Computed values

HSE06 on r²SCAN geometries predicts that an O atom (bonded to 3 Ga; 2.65 Å from the defect) at interstitial H (charge -1; as H on metal; nearest metals Ga at 1.5 Å, Ga at 2.8 Å, Ga at 3.1 Å, Ga at 3.3 Å and In at 3.4 Å) in amorphous In-Ga oxide (In:Ga = 1:5) (remark: such values missed their lab check; a learned potential made the glass; usually not the lowest form at this charge) has a ¹⁷O NMR quadrupolar coupling parameter C_Q of 5.75 MHz. HSE06 predicts that C on the As site next to a vacant As site in cubic gallium arsenide (minimum-energy configuration at every charge state) has a relaxation volume at charge +2, Fermi level at the top of the valence band of -5.2 Å³, a charge-state +2 relaxation volume, Fermi level pinned to the conduction band edge of 32.3 Å³, a minimum dE_f/dε over defect orientations for biaxial tensile strain in the (001) plane, q = +2, EF at the VBM of -5 meV/%, a (dE_f/dε_∥)_max over orientations, (001) biaxial strain, tension positive, q = +2, EF = E_VBM of 43 meV/%, a strain sensitivity of the defect formation energy under [110] uniaxial tensile stress, signed minimum over orientations (q = +2, Fermi level at VBM) of -22 meV/% and a maximum strain derivative of the defect formation energy over orientations, uniaxial tension along [110], charge state +2, Fermi level at the VBM of 24 meV/%. transition-state theory on rev-vdW-DF2//r²SCAN+rVV10 gives the reaction C-H* + RuO4 → C-(RuO4·H)* at a full inhibitor layer of butyltrihydroxysilane (bound by Si(nBu)(OH)3 → SiC4H11O3* + H*; 2.8 per nm²) on SiOCH model surface of methylated a-SiO₂ (2.8 Si-CH₃/nm², 1.4 OH/nm²) (1.45 nm² supercell, gas pressure 10 Pa) (remark: not checked against measurements; an unconfirmed saddle; one patch of a glass that a learned potential made; the slab may have a lower form; with estimated vibrations) a common logarithm of the net per-site reaction rate in s⁻¹ at 150 °C, competition from other reactions ignored of -12.4, a common logarithm of the net per-site reaction rate in s⁻¹ at 250 °C, competition from other reactions ignored of -10.1 and a common logarithm of the net per-site reaction rate in s⁻¹ at 350 °C, competition from other reactions ignored of -8.9. DD-PBE0 on HSE06 geometries gives a vacant N site in beta-silicon nitride [P6₃/m] (charge -2, spin 1/2, on the N site with 3 Si at a mean 1.74 Å, about Cs symmetry, nucleus: Si with 3 N at 1.83 to 1.91 Å and 2 Si at 2.47 Å, with the most spin) (remark: the isotropic part lacks core polarization) a ²⁹Si isotropic hyperfine coupling constant of -540 MHz and an anisotropic HF interaction constant b for ²⁹Si (defined by A∥ = a + 2b) of -17.0 MHz. ωB97M-V/C-PCM//B3LYP-D4 gives the scission of the Al-N bond in [Al(OH)₃-NH₂]⁻ (a model cluster for AlN in alkaline media) by HF₂⁻ in aqueous solution (3 additional explicit H₂O, etchant at 1 mol L⁻¹, path starting with binding of the new group at the metal center) (remark: this method missed its lab check; the change with temperature is unreliable; continuum solvation is poor at so high a charge; the metal has fewer neighbors than in many solids, so may react far more easily than its film; the metal may hold too few waters; ωB97M-V's barriers on metals are below measured ones) a log10 of the Eyring rate constant per bond (s⁻¹) at 80 °C and 1 M etchant of 10.6. r²SCAN gives an O atom (bonded to 2 In, 1 Ga and 1 Zn; 3.87 Å from the defect) at interstitial H (charge +1; as a hydroxyl; nearest metals Zn at 2.5 Å, In at 2.6 Å, Ga at 3.0 Å, In at 3.0 Å and In at 3.2 Å) in glassy InGaZnO₄ (remark: such values missed their lab check; a learned potential made the glass; includes a lasting rearrangement of the glass) a ¹⁷O NMR quadrupolar coupling parameter C_Q of -3.06 MHz and an asymmetry parameter η of the electric field gradient tensor of 0.56. r²SCAN+rVV10 gives a single Mo adatom on Si(111), with one F on each top Si atom (remark: this method missed its lab check on barriers; the adatom is metastable, as it's lower once it enters or rearranges the surface; it may sink or react before it hops; functionals disagree on its spin; an idealized termination) an adatom migration barrier for hopping in the most favorable direction of 1.201 eV. PBE0-D3(BJ)//ωB97X-D3(BJ) gives the gas-phase dissociative ionization e⁻ + VI2 → VI⁺ + I + 2 e⁻ (remark: not checked against measurements; includes a large, rough spin-orbit shift) a 0 K thermochemical threshold energy of 10.55 eV. HSE06 on r²SCAN geometries predicts that an In atom (bonded to 5 O; to 4 O without the defect; 3.19 Å from the defect) at an O vacancy holding two H (charge +2; as one H on metal and a hydroxyl; the missing O was bonded to 3 In; nearest metals In at 1.8 Å, In at 2.3 Å, In at 2.3 Å, In at 3.2 Å and In at 3.6 Å) in amorphous In-Ga-Zn-O (In:Ga:Zn = 10:1:1) (remark: such values missed their lab check, which had only other elements; a learned potential made the glass) has a C_Q(¹¹⁵In) of 211 MHz. r²SCAN gives He in an interstitial position in copper dialuminide [I4/mcm] (helium pressure of 1 bar, provided no compound is formed) (remark: not checked against measurements) a log₁₀ ceq (dissolved He atoms per host atom, T = 100 °C) of -37.6, a log₁₀ ceq (dissolved He atoms per host atom, T = 400 °C) of -23.7 and a log₁₀ ceq (dissolved He atoms per host atom, T = 800 °C) of -17.2. r²SCAN predicts that Si on N's site at the inversion domain boundary of the type IDB* on (10-10) in GaN [P63mc] (charge -1) (remark: not checked against measurements) has an E_seg at the site nearest the fault plane, negative for binding of 0.254 eV and a ΔE_seg (most favorable site near the fault, negative = segregation favored) of -0.013 eV. r²SCAN predicts that an O atom (bonded to 1 Ga and 3 Zn; 3.68 Å from the defect) at interstitial H (charge +1; as a hydroxyl; nearest metals Zn at 2.4 Å, Zn at 2.4 Å, Zn at 2.6 Å, Zn at 2.8 Å and Zn at 2.8 Å) in non-crystalline Ga-Zn oxide of metal composition Ga:Zn = 1:5 (remark: not checked against measurements; a learned potential made the glass; includes a lasting rearrangement of the glass; without the cell's charged background, about 0.2 eV higher per unit of positive charge; with the core hole its sign may differ) has an initial-state O 1s core-level binding energy shift relative to the O average in the defect-free film of 0.09 eV and a defect-induced initial-state shift in the O 1s binding energy of the same atom of 0.04 eV. RPBE//rev-vdW-DF2 predicts that the reaction Al(CH3)3* → Al(CH3)2* + CH3* on Al/Ni-terminated NiAl(110) precovered with 2.4 acac per nm² (1.64 nm² cell, acac: acetylacetonate) (remark: the reactant is unbound in this method, so this means little) has a forward activation barrier from the adsorbed reactant of 0.25 eV. LDA gives monolayer CuInP₂S₆ in the CuInP₂S₆-type structure (in a form with no polar shift, on its own relaxed lattice) (remark: not checked against measurements) a total energy minus that of the polar form of 206.59 meV per 10-atom cell. HSE06-D3(BJ)//r²SCAN+rVV10 gives the reaction O-H* + PH2(tBu) → O-PH(tBu)* + H2 (PH2(tBu) = (tert-butyl)phosphine) on a-HfO₂ with an OH site density of 6.7 sites/nm² (1.19 nm² supercell) (remark: not checked against measurements; one patch of a glass that a learned potential made) an energy of the separated products relative to the separated reactants, with surface annealing of -0.56 eV. r²SCAN+rVV10 predicts that tetragonal (P42/nmc) Hf₀.₅Zr₀.₅O₂:Gd with Gd at a cation-site fraction of 6.25% and compensating V_O at an O-site fraction of 1.56% (epitaxially strained to the (001) plane of the polar phase at -2% biaxial strain, in its own lowest-energy orientation, single Hf₁₅Zr₁₅Gd₂O₆₃ SQS) has an average Bader charge of Gd of 2.22 e, an average Bader charge of Hf of 2.72 e, an average Bader charge of Zr of 2.70 e and an average Bader charge of O of -1.36 e. r²SCAN+rVV10 gives rutile-type TiO₂ with 2 substitutional Al on the Ti sublattice and 1 vacancy on the O sublattice per 16-formula-unit cell (lowest arrangement found, (101) film strained 50% of the way to the lattice of SnO2, space group P1) (remark: not checked against measurements; the rutile cell can't hold a distortion that may lower it; for one orientation of the dopants) a normalised weight w_O at the valence band edge of 0.97, a Ti-projected weight of the conduction band edge of 0.94 and an O-projected weight of the conduction band edge of 0.06. r²SCAN+rVV10 gives a C₃≡Si• centre near the nitrided SiO₂/4H-SiC interfaces on the polar faces (0.7 Å into the 4H-SiC from interface 1, the Si face, (0001), of 4H-SiC against nitrided SiO2, total charge 0, reaction: Si• + HF → Si-F + H) (remark: one path at one site in one model; the reactants have a lower arrangement; not checked against measurements) an EIS relative to neutral DB + HF(g) of -0.20 eV. binary-encounter-Bethe (BEB) theory on Hartree-Fock orbitals with an ωB97M-V threshold gives gaseous WF3(OH) (name: trifluoro(hydroxo)tungsten) (remark: not checked against measurements; Hartree-Fock's electronic state may differ from DFT's) a total ionisation cross section σ_ion for 10 eV electrons of 0.0970 Å², a total ionisation cross section σ_ion for 12 eV electrons of 0.369 Å², a total ionisation cross section σ_ion for 15 eV electrons of 0.730 Å², a total ionisation cross section σ_ion for 20 eV electrons of 1.68 Å², a total ionisation cross section σ_ion for 30 eV electrons of 4.23 Å² and a total ionisation cross section σ_ion for 50 eV electrons of 6.86 Å². B3LYP-D4/C-PCM with 12 explicit outer waters gives [CrF₅(H₂O)]²⁻ in aqueous solution (oct., spin mult. 4) a ⟨d(Cr–F)⟩ of 1.923 Å, an average Cr–Ow bond distance of 2.079 Å, a number of hydrogen bonds donated to outer-sphere water molecules of 2 and a number of hydrogen bonds donated to the solute by outer-shell water molecules of 9. scalar-relativistic r²SCAN gives an isolated pair of neutral Ag and Pt atoms (lowest electronic state found, the interaction energy over the bare nuclei's repulsion) (remark: not checked against measurements) an interatomic screening function at 0.9 Å separation of 0.00762 and an interatomic screening function at 1 Å separation of 0.00527. vdW-DF2 gives MeSH adsorbed on bare Ru(0001) (coverage 0.99 × 10¹⁴ cm⁻², molecular state) (remark: the same calculation in r2SCAN+rVV10 missed its lab check; at best metastable, as a reacted form is lower in r2SCAN+rVV10) an Ead (negative values indicate attraction to the surface) of -0.84 eV. ωB97X-D3(BJ) gives gaseous AlBr3(C2H4)⁺ (doublet, cation of: tribromo(ethylene)aluminium) a ZPVE of 1.563 eV. r²SCAN gives a Ga atom (bonded to 4 O; 3.43 Å from the defect) at an O vacancy (charge 0; the missing O was bonded to 1 Ga and 2 Zn; nearest metals Ga at 1.6 Å, Zn at 1.7 Å, Zn at 1.8 Å, In at 3.0 Å and Ga at 3.4 Å) in amorphous In-Ga-Zn-O (In:Ga:Zn = 5:1:3) (remark: not checked against measurements; a learned potential made the glass; with the core hole its sign may differ) an initial-state Ga 1s core-level binding energy shift relative to the Ga average in the defect-free film of 0.51 eV and a defect-induced initial-state shift in the Ga 1s binding energy of the same atom of -0.09 eV. HSE06 gives interstitial C next to interstitial O in 4H-SiC [P63mc] (in its lowest form at each charge) (remark: not checked against measurements) a (0/1+) charge transition level above the VBM of 1.96 eV, a pressure coefficient of the (+1/0) charge transition level with respect to the valence band edge of -4 meV/GPa and a d(EC − ET)/dp, +1/0 level of 6 meV/GPa. RPBE on r²SCAN geometries predicts that one impact of a neutral 25 eV He atom on pristine W(100) (incident along the normal, on a line that passes 1.87 Å from W at the top and 1.94 Å from W at the top, slab at 0 K, at the moment of the greatest force on the projectile) (remark: not checked against measurements; one trajectory, not a mean) has a potential energy relative to the slab at rest and the projectile at infinity of 23.73 eV. r²SCAN predicts that an excess carbon atom in a-Ti₄₂Si₈N₅₀ (mean over sampled cells, zero-point vibrations neglected) (remark: not checked against measurements; the glass itself settled at a saddle, which makes this unsure; for H in metallic glasses such barriers are mostly above the measured ones; a learned potential made the glass) has an activation energy of permeation (per atom, from diamond) of 2.92 eV. ωB97M-V/SMD//B3LYP-D4 predicts that Si-Si bond cleavage in Si(OH)₃-SiH₃ (a cluster model of silicon) by NH₃ in aqueous solution (3 additional explicit water molecules, 1 M etchant, associative mechanism) (remark: this method missed its lab check; the change with temperature is unreliable) has a Gibbs energy of activation at 80 °C taken as the largest increase from the reactants or any preceding minimum of 105.9 kJ mol⁻¹ and a log10 of the Eyring rate constant per bond (s⁻¹) at 80 °C and 1 M etchant of -2.8. rev-vdW-DF2 gives the band of the umbrella of SiH3 bonded to Ge (one mode per cell) at the reacting site after the step SiH4(g) → SiH3* + H* (at two bonded surface atoms (bare Ge and bare Ge)) on otherwise H-saturated Ge(110) surface (cell area 1.4 nm²) (remark: not checked against measurements; the product may have lower forms) an integrated IR absorption intensity per cell, polarised along the surface normal of 98 km/mol. ωB97M-V//ωB97X-D3(BJ) gives the electron-induced dipolar dissociation of gaseous SiCl₃(NiPr₂) into Cl⁻ and SiCl₂(NiPr₂)⁺ (remark: not checked against measurements) a 0 K thermochemical threshold energy of 7.55 eV. harmonic transition-state theory on rev-vdW-DF2 gives on Ir(211), the step SiH₃OC(CH₃)(CHC(CH₃)(O))(a) → acac(a) + SiH₃(a) (acac: acetylacetonate) (remark: this method missed its lab check on barriers; a lower, chelated state may have been missed; the path may rise further; the barrier may be far too high, as the path may not begin at the reactant's lowest pose; it probably has a faster way to split; only an estimate, as no saddle converged; a reactant or product has no intact minimum; further bonds break past the saddle) a log10 of the forward rate constant in s⁻¹ at 200 °C of 9.2, a log10 of the forward rate constant in s⁻¹ at 300 °C of 9.8 and a log10 of the forward rate constant in s⁻¹ at 400 °C of 10.2. r²SCAN+rVV10//rev-vdW-DF2 gives the reaction (EtCp)* → cyclo[C(CHCH3)CHCHCHCH]* + H* on Ni-terminated δ-Ni2Si(100) (axes b < a < c) (remark: not checked against measurements) a ΔEr (each adsorbed species calculated separately) of -0.08 eV.